First-principles data

compound; symmetry; functional; remark; result
Mg2B; R-3m; G0W0@r2SCAN; -; "hot-electron lifetime at 2 eV (G0W0) 8.0 fs; electron inelastic mean free path λ at 2 eV in the G0W0 approximation 8.6 nm; electron inelastic mean free path λ at 5 eV in the G0W0 approximation 1.9 nm; G0W0 hole lifetime at 2 eV 5.5 fs; inelastic mean free path (IMFP) of 2 eV holes from G₀W₀ 5.2 nm"
tetragonal CaCd₃Se₄(1 0 3) surface; I-42m; r2SCAN+rVV10; -; surface energy per unit area 0.56 J/m^2
cubic Ba₃Bi₅O₁₂(1 1 0) surface; Ia-3d; r²SCAN; -; WF 3.82 eV
half-Heusler MgPdSb(1 0 0) surface; -; r²SCAN; -; WF 4.30 eV
orthorhombic Ba₄Ir₃O₁₀; Cmce; r²SCAN; the magnetic order is undecided; "maximum atomic magnetic moment μ_max 0.21 Bohr magnetons; spontaneous magnetization 0.05 T; unsigned degree of spin polarisation at EF 97 %; FM stabilisation energy against the most favourable competing order 0.0 meV per magnetic atom"
La2FeAlO6; R-3; Boltzmann equation in r2SCAN+U; without scattering by spins; "ratio of maximum to minimum directional lattice thermal conductivity at 300 K from the Boltzmann transport equation with r2SCAN+U 1.19; smallest principal value of the lattice thermal conductivity tensor at 300 K from the Boltzmann transport equation with r²SCAN+U 3.38 W m-1 K-1; mean phonon thermal conductivity κph at 300 K calculated using r2SCAN with a Hubbard U correction 3.59 W m-1 K-1"
orthorhombic GeF₂; P2₁2₁2₁; r2SCAN+rVV10; -; "modulus of elasticity in shear 12 GPa; elastic modulus 29 GPa"
tetragonal ScMn₂Ga₅; I4/mmm; r²SCAN; -; net magnetization 0.00 Bohr magnetons per atom